Simulation summary

## rock-salt MgO, N substitutional on O adjacent to a N substitutional on O (N_O–N_O), charge state +4, C_2v symmetry
PBEsol at r2SCAN's lattice results
bond length r(N–N) in the defect center: 1.143 Å